First-principles data

| Formula | System | Method | Net spin on all the Co atoms [electrons] | Net spin on all the Ge atoms [electrons] | Net spin on all the O atoms [electrons] |
|---|---|---|---|---|---|
| rutile GeO2 | germanium-site cobalt (CoGe), charge 0, spin 1/2, about D2h symmetry | DD-PBE0 on HSE06 geometries | 1.00 | 0.00 | 0.00 |